Computed values

According to PET-OMAD-S (machine-learned potential), Rb2MgSnSe4 (I-4) (remark: doubtful: the cell is unstable against strain in DFT) has a second-order elastic constant C11 of 49.88 GPa, a second-order elastic constant C12 of 18.83 GPa, a second-order elastic constant C13 of 13.76 GPa, a second-order elastic constant C33 of 18.50 GPa and a second-order elastic constant C44 of 7.64 GPa.